Computed values

- a-SiO2 terminated by OH at an areal density of 4.1 nm⁻², band of the O-H stretch of weakly hydrogen-bonded OH bonded to Si (one mode per cell) at the reacting site before the step O-H* + (O)2Hf(C5H5)(NMe2)* → (O)3Hf(C5H5)* + HNMe2 (earlier: HfCp(NMe2)3 binds at O-H and loses NMe2 as HNMe2, then the grafted group loses NMe2 as HNMe2 to another O-H), 1.5 nm² cell: rev-vdW-DF2 (remark: one small patch, and a learned potential made the glass) mean length of the stretching bonds 0.976 Å